{"compound": "LiAg3Te2", "space_group": "#14", "method": "r2SCAN", "density [g/cm³]": 7.10, "energy above competing phases [meV/atom]": 53, "cohesive energy [eV/atom]": 2.77}
{"compound": "PdW4S8", "space_group": "#186", "method": "r2SCAN", "density [g/cm³]": 7.48, "energy above competing phases [meV/atom]": 84, "cohesive energy [eV/atom]": 5.34}
{"compound": "Mg3Be4Te7", "space_group": "#5", "method": "r2SCAN", "density [g/cm³]": 4.41, "energy above competing phases [meV/atom]": 43, "cohesive energy [eV/atom]": 3.27}
{"compound": "Co35BO36", "space_group": "Pm", "method": "r2SCAN+U", "density [g/cm³]": 5.21, "energy above competing phases [meV/atom]": 28, "states at Fermi level [per eV per atom]": 0.03}
{"compound": "Mo2N3", "space_group": "#63", "method": "PBEsol", "density [g/cm³]": 7.30, "energy above competing phases [meV/atom]": 195, "states at Fermi level [per eV per atom]": 0.40}
{"compound": "TaO2F", "space_group": "#187", "method": "r2SCAN", "density [g/cm³]": 5.91, "cohesive energy [eV/atom]": 6.86}
{"compound": "AlV2O4", "space_group": "#166", "method": "r2SCAN", "density [g/cm³]": 4.57, "energy above competing phases [meV/atom]": -45, "cohesive energy [eV/atom]": 6.30, "states at Fermi level [per eV per atom]": 0.09}
{"compound": "Sc5Hf2Ta3Os10", "space_group": "#139", "method": "PBEsol", "density [g/cm³]": 15.70, "energy above competing phases [meV/atom]": -9, "states at Fermi level [per eV per atom]": 0.26}
{"compound": "Fe5Si3", "space_group": "#65", "experimental value": "Fe5Si3 (P63/mcm): density = 6.474 g/cm³ (X-ray)", "method": "r2SCAN", "density [g/cm³]": 7.25, "cohesive energy [eV/atom]": 4.87, "states at Fermi level [per eV per atom]": 0.239}
{"compound": "Co6O7", "space_group": "#166", "method": "r2SCAN+U+rVV10", "density [g/cm³]": 6.31, "energy above competing phases [meV/atom]": 192}
{"compound": "RuTeSe", "space_group": "#148", "system": "spin-restricted", "method": "r2SCAN+rVV10", "density [g/cm³]": 8.55, "cohesive energy [eV/atom]": 4.38}
{"compound": "Pr2IrCu", "space_group": "#11", "method": "PBEsol", "density [g/cm³]": 9.57, "energy above competing phases [meV/atom]": 41, "states at Fermi level [per eV per atom]": 0.62}
{"compound": "Ga2SeS2", "space_group": "Cmc21", "method": "r2SCAN+rVV10", "density [g/cm³]": 4.43, "energy above competing phases [meV/atom]": 81, "cohesive energy [eV/atom]": 3.66}
{"compound": "LiCu4Cd10Ga5S20", "space_group": "I-4", "method": "r2SCAN", "density [g/cm³]": 4.51, "energy above competing phases [meV/atom]": 11, "cohesive energy [eV/atom]": 3.31}
{"compound": "ZrSiSe", "space_group": "#139", "experimental value": "ZrSiSe (tetragonal, P4/nmm): density = 5.98 g/cm³ (X-ray density)", "method": "r2SCAN", "density [g/cm³]": 5.45, "energy above competing phases [meV/atom]": 93, "cohesive energy [eV/atom]": 5.41, "states at Fermi level [per eV per atom]": 0.19}
{"compound": "Sc6Ta2C7", "space_group": "#225", "method": "r2SCAN", "density [g/cm³]": 6.18, "energy above competing phases [meV/atom]": 41, "cohesive energy [eV/atom]": 6.93, "states at Fermi level [per eV per atom]": 0.26}